Within transition-state theory on RPBE//r2SCAN+rVV10, the etch step (*Si)2SiF2 + HF(g) + H2O(g) → (*Si)SiF3 + *SiH + H2O(g) (HF breaking the Si-Si back bond, with H2O as the proton's relay; once the site has reacted with 1 HF) on Si(111), with one H on each top Si atom (1.15 nm² cell) (remark: r2SCAN+rVV10 missed its lab check on barriers; a lower path may exist) is found to have a log10 of the rate coefficient in s⁻¹ for crossing the activation barrier from the adsorbed state, 25 °C of -18.8.